DFT results

With LC-ωPBE, we obtain for an O₂Si≡Si• centre near the SiO2/Si(110) interface (1.4 Å into the amorphous SiO2 from interface 1, total charge 0, reaction: among the atoms of Si• + H2S, a step that breaks S-H and forms Si-H) (remark: one path at one site in one model; the reactants have a lower arrangement; not checked against measurements) an energy of the initial state with respect to the neutral dangling bond plus free H2S of 0.75 eV.